First-principles data

A substitutional chlorine impurity at the nitrogen site (site 2 of 3) in Hf₃Zr₄N₇ [R3] (1-in-14 replacement) was studied in r2SCAN-L (remark: doubtful: it includes the strain energy of another functional's geometry), where its substitution energy E_sub equals 4.4 eV. Within PET-OMAD-S (machine-learned potential), a substitutional tungsten impurity at the vanadium site in VIr₆Rh [P4/mmm] (1-in-4 replacement) is found to have a substitution energy E_sub of 0.6 eV. A substitutional lead impurity at the tantalum site in Ti₃Ta₂C₄ [C2/m] (1-in-6 replacement) was studied in HSE06 (remark: doubtful: it includes the strain energy of another functional's geometry), where its substitution energy E_sub equals 5.6 eV. Within PBEsol, a substitutional germanium impurity at the aluminum site (site 4 of 4) in In₃Al₄As₄Sb₃ [Cm] (1-in-12 replacement) (remark: doubtful) is found to have a substitution energy E_sub of 0.9 eV.